Simulation summary

Task: estimate the HSE06 (partly with r2SCAN force constants) + T-matrix result for P on O's site in MgO [Fm-3m] (charge -1) (remark: not checked against measurements; the defect's scattering is probably a little low; a weak resonance can come from the cell's size).
Answer: frequency of resonant phonon scattering 5.8 THz

Q: What does r2SCAN + T-matrix give for a Be-for-Al substitution (BeAl) in aluminium antimonide (charge -1) (remark: not checked against measurements; the defect's scattering is probably a little low; a weak resonance can come from the cell's size)?
A: The frequency of resonant phonon scattering is 3.1 THz.

Task: estimate the PBEsol (partly with r2SCAN force constants) + T-matrix result for Ni on Si's site in 3C-SiC [F-43m] (charge -1, 3 unpaired electrons) (remark: not checked against measurements; the defect's scattering is probably a little low; a weak resonance can come from the cell's size; leaves out scattering by the defect's spin or reorientation; from a small supercell, whose images affect the defect strongly).
Answer: frequency of resonant phonon scattering 5.6 THz

Task: estimate the HSE06 (partly with r2SCAN force constants) + T-matrix result for substitutional Mg (MgC) in cubic diamond (carbon) (charge +1, 3 unpaired electrons) (remark: not checked against measurements; leaves out scattering by the defect's spin or reorientation; from a small supercell, whose images affect the defect strongly).
Answer: frequency of resonant phonon scattering 6.4 THz

Q: What does PBEsol (partly with r2SCAN force constants) + T-matrix give for a Mg-for-B substitution (MgB) in zinc-blende boron monophosphide [F-43m] (charge -1) (remark: not checked against measurements)?
A: The frequency of resonant phonon scattering is 3.8 THz.

Task: estimate the PBEsol (partly with r2SCAN force constants) + T-matrix result for Si on In's site in zinc-blende InP [F-43m] (charge +1) (remark: not checked against measurements; the defect's scattering is probably a little low; a weak resonance can come from the cell's size).
Answer: frequency of resonant phonon scattering 2.9 THz

Task: estimate the PBEsol (partly with r2SCAN force constants) + T-matrix result for an As-for-B substitution (AsB) in c-boron nitride (charge +1, 1 unpaired electron) (remark: not checked against measurements; the defect's scattering is probably a little low; a weak resonance can come from the cell's size; leaves out scattering by the defect's spin or reorientation; from a small supercell, whose images affect the defect strongly).
Answer: frequency of resonant phonon scattering 7.3 THz

Task: estimate the r2SCAN + T-matrix result for a Hf-for-Al substitution (HfAl) in alpha-aluminum(III) oxide [R-3c] (charge +1) (remark: not checked against measurements; the defect's scattering is probably a little low; a weak resonance can come from the cell's size).
Answer: frequency of resonant phonon scattering 3.5 THz

Task: estimate the HSE06 (partly with r2SCAN force constants) + T-matrix result for interstitial Al in zinc-blende GaAs [F-43m] (charge +1) (remark: not checked against measurements; the defect's scattering is probably a little low; a weak resonance can come from the cell's size).
Answer: frequency of resonant phonon scattering 3.8 THz

Q: What does r2SCAN + T-matrix give for substitutional Y (YSi) in elemental silicon (charge -1, Y relaxed off the site) (remark: not checked against measurements; rough, as an atom is too loosely held to be harmonic)?
A: The frequency of resonant phonon scattering is 1.0 THz.

Task: estimate the HSE06 (partly with r2SCAN force constants) + T-matrix result for interstitial Fe in beta-Ga2O3 [C2/m] (charge +1, 3 unpaired electrons) (remark: not checked against measurements; the defect's scattering is probably a little low; a weak resonance can come from the cell's size; leaves out scattering by the defect's spin or reorientation; rough, as an atom is too loosely held to be harmonic).
Answer: frequency of resonant phonon scattering 1.6 THz

Task: estimate the PBEsol (partly with r2SCAN force constants) + T-matrix result for a Cr-for-Al substitution (CrAl) in aluminium nitride (charge +1, 2 unpaired electrons) (remark: not checked against measurements; the defect's scattering is probably a little low; a weak resonance can come from the cell's size; leaves out scattering by the defect's spin or reorientation).
Answer: frequency of resonant phonon scattering 5.3 THz

Task: estimate the PBEsol (partly with r2SCAN force constants) + T-matrix result for a Cl-for-N substitution (ClN) in gallium mononitride (charge +2) (remark: not checked against measurements; the defect's scattering is probably a little low; a weak resonance can come from the cell's size).
Answer: frequency of resonant phonon scattering 3.1 THz

Q: What does r2SCAN + T-matrix give for a Sn-for-B substitution (SnB) in cubic boron monoarsenide (charge +1) (remark: not checked against measurements)?
A: The frequency of resonant phonon scattering is 3.0 THz.

Task: estimate the HSE06 (partly with r2SCAN force constants) + T-matrix result for a Ca-for-Si substitution (CaSi) in beta-trisilicon tetranitride (charge -2) (remark: not checked against measurements; the defect's scattering is probably a little low; a weak resonance can come from the cell's size; this method makes the pure crystal's conductivity far too high).
Answer: frequency of resonant phonon scattering 2.8 THz

Q: What does PBEsol (partly with r2SCAN force constants) + T-matrix give for a S-for-O substitution (SO) in rhombohedral IGZO [R3m] (ordered model, (1 Ga + 3 Zn)-coordinated O site, neutral) (remark: not checked against measurements; the real, disordered material conducts heat much less well)?
A: The frequency of resonant phonon scattering is 2.4 THz.